First-principles data

We ran B3LYP-D4/C-PCM with 12 explicit outer waters on the [Ni(H2O)6]³⁺ complex in water (octahedral coordination, spin doublet) and found that its mean bond length from Ni to water is 1.971 Å, its mean number of hydrogen bonds donated to the outer waters is 12 and its mean number of hydrogen bonds accepted from the outer waters is 2.